DFT results

HSE run on Ba3O9Pb2Sc (space group P-3m1), Cd-for-Pb substitution, 1 in 4 (remark: doubtful: a missing or small moment may come from starting with too little spin, or none) finished: density of states N(E) averaged over approximately EF ± 0.4 eV = 0.364 states/eV per atom
HSE run on CaCo6As4 (space group P-6m2), Ir substituting for Co (11-fold site), 1 in 18 finished: density of states N(E) averaged over approximately EF ± 0.4 eV = 0.429 states/eV per atom